DFT results

1. ordered SrNi2Mg0.5Zn2.5 (space group Cmmm): r2SCAN meta-GGA calculated density 6.210 g/cm3, mean nearest-neighbor separation 2.584 Å, unit cell dimension a 5.443 Å, b-axis lattice constant 9.609 Å, cell length c 7.784 Å, avg. distance from Zn to its 8 NNs 2.618 Å
2. ordered BaCaZn0.75Cd0.25 (space group Cm): r2SCAN meta-GGA calculated density 3.517 g/cm3, mean nearest-neighbor separation 3.097 Å, unit cell dimension a 8.883 Å, b-axis lattice constant 9.197 Å, cell length c 11.98 Å, lattice angle β of the conventional cell 100.7 °
3. PoSe3 (space group Im-3m): r2SCAN meta-GGA calculated density 7.125 g/cm3, mean nearest-neighbor separation 2.962 Å, unit cell dimension a 5.924 Å, avg. distance from Po to its 6 NNs 2.962 Å, avg. distance from Se to its 6 NNs 2.962 Å
4. BaSrCaTaO6 (space group Cm): r2SCAN meta-GGA calculated density 6.022 g/cm3, mean nearest-neighbor separation 2.138 Å, unit cell dimension a 10.27 Å, b-axis lattice constant 5.933 Å, cell length c 5.997 Å, lattice angle β of the conventional cell 125.1 °
5. Cs3RbRhO4 (space group Cm): HSE06 hybrid DFT calculated density 4.941 g/cm3, mean nearest-neighbor separation 2.353 Å, unit cell dimension a 10.42 Å, b-axis lattice constant 6.680 Å, cell length c 6.734 Å, lattice angle β of the conventional cell 111.0 °
6. ordered Li2BeSn0.75Ge0.25 (space group P-43m): HSE06 hybrid DFT calculated density 3.845 g/cm3, mean nearest-neighbor separation 2.591 Å, unit cell dimension a 6.079 Å, avg. distance from Sn to its 8 NNs 2.659 Å, avg. distance from Ge to its 8 NNs 2.556 Å
7. Ru4Co3NiAl8 (space group I4/mmm): r2SCAN meta-GGA calculated density 7.164 g/cm3, mean nearest-neighbor separation 2.510 Å, unit cell dimension a 8.178 Å, cell length c 5.931 Å, avg. distance from Co to its 8 NNs 2.516 Å, avg. distance from Ni to its 8 NNs 2.554 Å
8. ordered Sn0.5Si0.25Ge0.25SSe (space group P-1): HSE06+D3 calculated density 4.649 g/cm3, mean nearest-neighbor separation 2.442 Å, unit cell dimension a 7.125 Å, b-axis lattice constant 7.144 Å, cell length c 7.169 Å, avg. distance from Ge to its 6 NNs 2.491 Å
9. Sr3AlGaAs4 (space group Cm): r2SCAN meta-GGA calculated density 4.450 g/cm3, mean nearest-neighbor separation 2.642 Å, unit cell dimension a 14.27 Å, b-axis lattice constant 4.234 Å, cell length c 10.17 Å, lattice angle β of the conventional cell 126.8 °
10. CaMgTi2O6 (space group Pmn2_1): HSE06 hybrid DFT calculated density 4.065 g/cm3, mean nearest-neighbor separation 1.979 Å, unit cell dimension a 7.474 Å, b-axis lattice constant 5.380 Å, cell length c 5.204 Å, avg. distance from Ca to its 8 NNs 2.460 Å
11. Pt2CoRu5Al8 (space group I4/mmm): r2SCAN meta-GGA calculated density 9.166 g/cm3, mean nearest-neighbor separation 2.549 Å, unit cell dimension a 4.234 Å, cell length c 23.65 Å, avg. distance from Co to its 8 NNs 2.553 Å, avg. distance from Ru to its 8 NNs 2.556 Å
12. NbMo2WIr8Al4 (space group I4/mmm): r2SCAN meta-GGA calculated density 15.39 g/cm3, mean nearest-neighbor separation 2.626 Å, unit cell dimension a 5.709 Å, cell length c 14.00 Å, avg. distance from W to its 12 NNs 2.789 Å, avg. distance from Nb to its 12 NNs 2.802 Å
13. Sb4ScBi3Se6Te6 (space group Pm): r2SCAN+D3(BJ) calculated density 6.561 g/cm3, mean nearest-neighbor separation 2.896 Å, unit cell dimension a 7.287 Å, b-axis lattice constant 4.165 Å, cell length c 20.13 Å, lattice angle β of the conventional cell 96.66 °
14. FeNb2Te5S (space group Cm): rVV10 calculated density 6.288 g/cm3, mean nearest-neighbor separation 2.629 Å, unit cell dimension a 14.11 Å, b-axis lattice constant 3.558 Å, cell length c 11.19 Å, lattice angle β of the conventional cell 121.0 °
15. ordered Ba0.5Ca0.5Cu4P2 (space group C2/m): r2SCAN meta-GGA calculated density 5.870 g/cm3, mean nearest-neighbor separation 2.417 Å, unit cell dimension a 7.863 Å, b-axis lattice constant 7.993 Å, cell length c 7.546 Å, lattice angle β of the conventional cell 105.0 °
16. Ni3Al2AgCu9 (space group Cm): r2SCAN meta-GGA calculated density 8.385 g/cm3, mean nearest-neighbor separation 2.483 Å, unit cell dimension a 4.509 Å, b-axis lattice constant 7.783 Å, cell length c 10.39 Å, lattice angle β of the conventional cell 98.61 °
17. ordered NbPtS3Te0.5Se0.5 (space group Cm): r2SCAN+D3(BJ) calculated density 6.683 g/cm3, mean nearest-neighbor separation 2.424 Å, unit cell dimension a 11.47 Å, b-axis lattice constant 7.053 Å, cell length c 8.184 Å, lattice angle β of the conventional cell 133.0 °
18. Cr6IrRh (space group Pm-3): r2SCAN meta-GGA calculated density 10.38 g/cm3, mean nearest-neighbor separation 2.356 Å, avg. distance from Ir to its 12 NNs 2.572 Å, avg. distance from Rh to its 12 NNs 2.566 Å
19. Ir12CoRu2 (space group I4/m): r2SCAN meta-GGA calculated density 20.29 g/cm3, mean nearest-neighbor separation 2.694 Å, unit cell dimension a 6.050 Å, cell length c 11.48 Å, avg. distance from Co to its 12 NNs 2.700 Å, avg. distance from Ru to its 12 NNs 2.704 Å
20. CuAu3Ag6 (space group C2): r2SCAN meta-GGA calculated density 12.83 g/cm3, mean nearest-neighbor separation 2.817 Å, unit cell dimension a 5.010 Å, b-axis lattice constant 14.34 Å, cell length c 5.001 Å, lattice angle β of the conventional cell 110.3 °
21. BaNi2P3 (space group P21/c): DFT (PBEsol) calculated density 5.007 g/cm3, mean nearest-neighbor separation 2.334 Å, unit cell dimension a 8.157 Å, b-axis lattice constant 5.411 Å, cell length c 11.08 Å, lattice angle β of the conventional cell 109.3 °
22. OsRuRh8 (space group P2/m): r2SCAN meta-GGA calculated density 13.48 g/cm3, mean nearest-neighbor separation 2.668 Å, unit cell dimension a 4.651 Å, b-axis lattice constant 2.685 Å, cell length c 11.10 Å, lattice angle β of the conventional cell 98.05 °
23. HfSnO4 (space group I4_1/amd): HSE06 hybrid DFT calculated density 7.787 g/cm3, mean nearest-neighbor separation 1.954 Å, unit cell dimension a 6.733 Å, cell length c 6.795 Å, avg. distance from Sn to its 4 NNs 1.926 Å
24. PbCdSn2Te3Se (space group Pmmm): DFT (PBEsol) calculated density 7.168 g/cm3, mean nearest-neighbor separation 2.998 Å, unit cell dimension a 4.326 Å, b-axis lattice constant 6.280 Å, cell length c 8.687 Å, avg. distance from Se to its 6 NNs 3.018 Å
25. SnReS4 (space group Cm): rVV10 (remark: doubtful: the cells may differ in a second way, such as a distortion that only some of them made, so their differences needn't come from the stated change) calculated density 5.739 g/cm3, mean nearest-neighbor separation 2.515 Å
26. ordered Cs0.5Rb1.5Li2SiO4 (space group P1): r2SCAN meta-GGA calculated density 3.812 g/cm3, mean nearest-neighbor separation 1.978 Å, unit cell dimension a 5.495 Å, b-axis lattice constant 5.686 Å, cell length c 8.742 Å, avg. distance from Rb to its 5 NNs 2.947 Å
27. RhSb3Se6S2 (space group C2/m): r2SCAN+D3(BJ) calculated density 5.764 g/cm3, mean nearest-neighbor separation 2.556 Å, unit cell dimension a 12.76 Å, b-axis lattice constant 7.497 Å, cell length c 7.353 Å, lattice angle β of the conventional cell 124.5 °
28. ordered LaAs0.6P0.2Sb0.2 (space group Cm): DFT (PBEsol) calculated density 6.120 g/cm3, mean nearest-neighbor separation 3.031 Å, unit cell dimension a 14.42 Å, b-axis lattice constant 4.342 Å, cell length c 10.69 Å, lattice angle β of the conventional cell 119.6 °
29. Ba2SrY3Ag3In3 (space group Imm2): DFT (PBEsol) calculated density 6.348 g/cm3, mean nearest-neighbor separation 3.251 Å, unit cell dimension a 5.443 Å, b-axis lattice constant 16.31 Å, cell length c 7.643 Å, avg. distance from Sr to its 8 NNs 3.221 Å
30. Ta2V3Mo (space group R-3m): r2SCAN meta-GGA calculated density 10.96 g/cm3, mean nearest-neighbor separation 2.674 Å, unit cell dimension a 5.098 Å, cell length c 12.33 Å, avg. distance from V to its 6 NNs 2.542 Å, avg. distance from Mo to its 6 NNs 2.528 Å
31. ordered RhAl0.5Ga0.5 (space group P2_1): r2SCAN meta-GGA calculated density 9.059 g/cm3, mean nearest-neighbor separation 2.510 Å, avg. distance from Al to its 13 NNs 2.756 Å, avg. distance from Ga to its 13 NNs 2.762 Å
32. MnRu2Al5 (space group I4/mmm): DFT (PBEsol) calculated density 6.073 g/cm3, mean nearest-neighbor separation 2.544 Å, unit cell dimension a 4.348 Å, cell length c 22.67 Å, avg. distance from Mn to its 8 NNs 2.566 Å, avg. distance from Ru to its 8 NNs 2.563 Å